Computed values

formula & system & theory & remark & result \\
\hline
TiN(001)/m-ZrO2(010)/TiN(001) (+5.5 O/nm²) & O atom (bonded to 1 C at 1.30 Å, 1 Ti at 2.08 Å and 1 Zr at 2.18 Å; bonded to the added C; 1.7 Å into the monoclinic ZrO2(010) from the electrode's outer plane) at interstitial C (1.3 Å outside the electrode's outer plane) in a stack & LAK ΔSCF on r2SCAN geometries & atoms' shifts narrowly missed their lab check; one small model of the interface; the oxide's binding energies are probably too high & O 1s BE (vs. E_F, calibrated to one measured line) 532.68 eV \\
hydroxylated hexagonal La2O3(0001), with 10.0 OH per nm² & surface O atom (bonded to H and 2 La, and to Ti of the adsorbate; level with the adsorbate-free surface's top heavy atom; one of 2 alike) beside the adsorbed product of the step O-H* + TiCl4 → O-TiCl3* + HCl, coverage 0.83 per nm² & PBEsol ΔSCF on r2SCAN+rVV10 geometries & its lab check passed, but had no case like this; one of several forms of this termination; the surface is metastable, as it has a lower form; the product may have lower forms; a little less sure, as it converged slowly & E_B(O 1s) (adsorbate-free surface E_vac = 0, calibrated to one experimental line) 534.71 eV \\
α-cristobalite SiO2(101) with 4.9 Q³ silanols/nm² & surface O atom (bonded to H and Si, and to Co of the adsorbate; level with the adsorbate-free surface's top heavy atom) beside the adsorbed product of the step O-Co(C5H5)* + H2O2 → O-Co(OOH)* + CpH (earlier: CoCp2 binds at O-H and loses Cp as CpH), θ = 0.61 nm⁻² & HSE06 ΔSCF on r2SCAN+rVV10 geometries & its lab check passed, but had no case like this; the product may have lower forms & E_B(O 1s) (adsorbate-free surface E_vac = 0, calibrated to one experimental line) 539.44 eV; ΔBE(O 1s) vs. the substrate peak 1.49 eV \\
hydroxylated α-Al2O3(0001) surface with 15.3 bridging OH groups per nm² & surface O atom (bonded to 2 Al, and to Ga of the adsorbate; level with the adsorbate-free surface's top heavy atom; one of 2 alike) beside the adsorbed product of the step O-H* + O-GaMe2* → (O)2GaMe* + CH4 (earlier: GaMe3 binds at O-H and loses Me as CH4), θ = 0.73 nm⁻² & HSE06 ΔSCF on r2SCAN+rVV10 geometries & its lab check passed, but had no case like this; the product may have lower forms & E_B(O 1s) (adsorbate-free surface E_vac = 0, calibrated to one experimental line) 533.95 eV; ΔBE(O 1s) vs. the substrate peak -0.21 eV \\
bare β-Si3N4 (0001) surface & O atom (bonded to C; O-C 1.13 Å) of intact adsorbed Mo(CO)6, θ = 0.67 nm⁻² & r2SCAN ΔSCF on r2SCAN+rVV10 geometries & its lab check passed, but had no case like this; the surface is metastable, as it has a lower form; at best metastable, as a reacted form is lower; less sure, as electrons probably drifted into a level that the hole pulls down & E_B(O 1s) (adsorbate-free surface E_vac = 0, calibrated to one experimental line) 539.81 eV \\
uncovered (111) face of In2O3 in its bixbyite form & O atom (bonded to H and C, and to In of the surface; donating an H bond to O) of intact adsorbed hexafluoroacetylacetone (enol), θ = 0.56 nm⁻² & r2SCAN ΔSCF on r2SCAN+rVV10 geometries & its lab check passed, but had no case like this & E_B(O 1s) (adsorbate-free surface E_vac = 0, calibrated to one experimental line) 538.01 eV; ΔBE(O 1s) vs. the substrate peak 3.08 eV; initial-state component of the O 1s binding energy shift with respect to the substrate line 1.59 eV; O 1s final-state shift vs. the substrate line 1.49 eV \\
Mo(110)-(2×1) with 0.5 ML of O in threefold hollow sites & surface O atom (bonded to 3 Mo, and to Hf of the adsorbate; 0.2 Å above the adsorbate-free surface's top heavy atom; one of 2 alike) beside reacted Hf(OtBu)4 (split into C12H27HfO3 (on O) and C4H9O (on Mo)), θ = 0.55 nm⁻² & RPBE ΔSCF on r2SCAN+rVV10 geometries & its lab check passed, but had no case like this; other products may be lower & O 1s binding energy (referenced to the Fermi level, calibrated to one measured line) 530.45 eV \\
CH3/Si(111) (1 ML, atop) & O atom (in HO2Ru; bonded to Ru) of reacted RuO4 (split into HORu (with H from the slab, on C) and 3 × O (on Si)), θ = 0.87 nm⁻² & HSE06 ΔSCF on r2SCAN+rVV10 geometries & its lab check passed, but had no case like this; other products may be lower; less sure, as electrons probably drifted into a level that the hole pulls down & E_B(O 1s) (adsorbate-free surface E_vac = 0, calibrated to one experimental line) 533.59 eV \\
bare monoclinic-phase ZrO2 (-111) substrate & surface O atom (bonded to 2 Zr, and to C of the adsorbate; 0.1 Å above the adsorbate-free surface's top heavy atom) beside intact adsorbed hexafluorobutadiene, θ = 0.75 nm⁻² & PBEsol ΔSCF on r2SCAN+rVV10 geometries & its lab check passed, but had no case like this; at best metastable, as a reacted form is lower & E_B(O 1s) (adsorbate-free surface E_vac = 0, calibrated to one experimental line) 537.17 eV; ΔBE(O 1s) vs. the substrate peak 1.83 eV \\
TiN(001)/m-HfO2(010)/TiN(001) (+3.7 O/nm²) & O atom (bonded to 3 Hf at 2.01 to 2.16 Å; 2.7 Å from the defect's centre; 4.1 Å into the monoclinic HfO2(010) from the electrode's outer plane) at H on O's site (2.0 Å into the monoclinic HfO2(010) from the electrode's outer plane) in a stack & PBEsol ΔSCF on r2SCAN geometries & atoms' shifts narrowly missed their lab check; one small model of the interface; the oxide's binding energies are probably too high & O 1s BE (vs. E_F, calibrated to one measured line) 530.80 eV \\
pristine Cu2O (111) facet & surface O atom (bonded to 3 Cu, and to Si of the adsorbate; 0.1 Å above the adsorbate-free surface's top heavy atom) beside reacted SiH2I2 (split into H2ISi (on Cu and O) and I (on Cu)), θ = 0.81 nm⁻² & PBEsol ΔSCF on r2SCAN+rVV10 geometries & its lab check passed, but had no case like this; another termination may be more stable; the surface is metastable, as it has a lower form; includes a rearrangement of the slab; other products may be lower & E_B(O 1s) (adsorbate-free surface E_vac = 0, calibrated to one experimental line) 537.24 eV; ΔBE(O 1s) vs. the substrate peak 1.23 eV \\
hydroxylated monoclinic HfO2(001), with 7.6 bridging OH per nm² & surface O atom (bonded to 2 Hf, and to Mo of the adsorbate; 0.1 Å below the adsorbate-free surface's top heavy atom; O-Hf 2.05 to 2.14 Å, O-adsorbate Mo 2.00 Å; one of 2 alike) beside the adsorbed product of the step O-H* + O-MoO2Cl* → (O)2MoO2* + HCl (earlier: MoO2Cl2 binds at O-H and loses Cl as HCl), coverage 0.95 per nm² & r2SCAN ΔSCF on r2SCAN+rVV10 geometries & its lab check passed, but had no case like this; the product may have lower forms & E_B(O 1s) (adsorbate-free surface E_vac = 0, calibrated to one experimental line) 535.31 eV; ΔBE(O 1s) vs. the substrate peak 0.01 eV; initial-state component of the O 1s binding energy shift with respect to the substrate line 0.00 eV; O 1s final-state shift vs. the substrate line 0.01 eV \\
amorphous SiO2 between TiN(001) electrodes with 1.7 more O per nm² & O atom (bonded to 1 Si at 1.61 Å and 1 Ti at 1.96 Å with an angle of 130°; 2.4 Å from the defect's centre; 2.0 Å into the amorphous SiO2 from the electrode's outer plane) at an O vacancy (2.0 Å into the amorphous SiO2 from the electrode's outer plane) in a stack & r2SCAN ΔSCF & atoms' shifts narrowly missed their lab check; one small model of the interface; the oxide's binding energies are probably too high & O 1s BE (vs. E_F, calibrated to one measured line) 530.55 eV \\
Ge(100)(2×1) with 0.5 ML OH and 0.5 ML H paired on each dimer, with OH confined to one side of the row & surface O atom (bonded to H and Ge, and to Mo of the adsorbate; donating an H bond to O; 0.1 Å below the adsorbate-free surface's top heavy atom) beside intact adsorbed MoO2Cl2, θ = 0.78 nm⁻² & r2SCAN ΔSCF on r2SCAN+rVV10 geometries & its lab check passed, but had no case like this & E_B(O 1s) (adsorbate-free surface E_vac = 0, calibrated to one experimental line) 536.77 eV \\
hydroxylated anatase TiO2(001), with 4.7 terminal OH per nm² & surface O atom (bonded to H and Ti, and to Mo of the adsorbate; 0.4 Å above the adsorbate-free surface's top heavy atom) beside the adsorbed product of the step O-H* + MoO2Cl2 → O-MoO2Cl* + HCl, coverage 0.78 per nm² & HSE06 ΔSCF on r2SCAN+rVV10 geometries & its lab check passed, but had no case like this; the real surface's full reconstruction is left out; the product may have lower forms & E_B(O 1s) (adsorbate-free surface E_vac = 0, calibrated to one experimental line) 537.64 eV; ΔBE(O 1s) vs. the substrate peak 1.88 eV \\
W(110)/monoclinic HfO2(010)/W(110) with an excess of 5.6 O atoms nm⁻² & O atom (bonded to 2 W at 2.04 to 2.11 Å and 1 Hf at 2.05 Å; 3.6 Å from the defect's centre; 1.6 Å into the monoclinic HfO2(010) from the electrode's outer plane) at H on O's site (1.8 Å into the monoclinic HfO2(010) from the electrode's outer plane) in a stack & r2SCAN ΔSCF & atoms' shifts narrowly missed their lab check; one small model of the interface; includes a wider rearrangement of the stack; the oxide's binding energies are probably too high & O 1s BE (vs. E_F, calibrated to one measured line) 530.30 eV \\